Computed values

| Formula | Space group | System | Method | Result |
|---|---|---|---|---|
| In5AuY6 | Cmmm, #65 | - | DFT (r2SCAN) | mean Bader atomic volume of yttrium 18.0 Å^3; mean Bader atomic volume of gold 33.2 Å^3; mean Bader atomic volume of indium 34.2 Å^3 |
| PaY2NaS6 | R3, #146 | - | r²SCAN with spin–orbit coupling | valence-band spin splitting 67 meV; spin-splitting energy ΔE (CB) 34 meV; spin-splitting parameter α of the conduction band 0.11 eV Å |
| MgLaCa | P4/nmm, #129 | - | DFT (r2SCAN) | La 5d electron count per atom (filled states) 2.6; occupied La 5d band center relative to the Fermi level -1.00 eV; La 4f electron count per atom (filled states) 0.1; occupied La 4f band center relative to the Fermi level -0.62 eV |
| C15H14FeO4 | Cc | 57Fe Mössbauer spectrum | r²SCAN+rVV10 | δ(Fe) relative to α-Fe 0.41 mm/s; Fe quadrupole splitting 1.84 mm/s; electric field gradient (EFG) Vzz at iron nuclei 10.9 ×10²¹ V/m²; EFG asymmetry parameter η at the Fe site 0.27 |